DFT results

Sc6Ag2Ga3Sn [I4mm] by MACE-MPA-0 (machine-learned potential) => bulk modulus B0 68 GPa